DFT results

Compound & Space group & measured & Functional & G [GPa] & Elastic modulus [GPa] \\
\hline
gallium arsenide & Pnnm & GaAs (F-43m): shear modulus = 48.7 GPa, Young's modulus = 119 GPa (single crystal) & r²SCAN & 43 & 106 \\
NaBiTeS & P2$_{1}$/m & - & r2SCAN+rVV10 & 24 & 59 \\
MgCd$_{2}$O$_{3}$ & Immm & - & r²SCAN & 66 & 174 \\
Al4RhF15 & R-3 & - & r²SCAN & 62 & 132 \\
Sm$_{2}$MnAlO$_{6}$ & P2$_{1}$/c & - & r2SCAN+U & 93 & 237 \\
MgPt$_{3}$Sn$_{5}$ & Imm2 & - & GGA-PBEsol & 35 & 94 \\
Li2Zr3Sn3N & P63/mcm & - & GGA-PBEsol & 56 & 140 \\
Ti$_{5}$Ta$_{3}$Al$_{2}$B$_{8}$C$_{2}$ & P6$_{3}$/mmc & - & r²SCAN & 189 & 445 \\
MgNbO$_{3}$ & P$\bar{1}$ & - & r²SCAN & 86 & 221 \\
Fe$_{2}$Pd$_{7}$ & Fmmm & - & r²SCAN & 60 & 163 \\
KGaAs$_{2}$O$_{7}$ & P$\bar{1}$ & - & r²SCAN & 38 & 92 \\
ScMo$_{3}$ & P4/nmm & - & GGA-PBEsol & 81 & 206 \\
Ni$_{2}$RuWRe$_{2}$O$_{11}$F & P$\bar{1}$ & - & r²SCAN & 97 & 249 \\
HfMn2Al5 & I4/mmm & - & r²SCAN & 93 & 216 \\
YbPdAuIn & F$\bar{4}$3m & - & GGA-PBEsol & 26 & 71 \\
BaHfZrOs$_{3}$PdAl$_{2}$ & Pmmn & - & GGA-PBEsol & 42 & 102 \\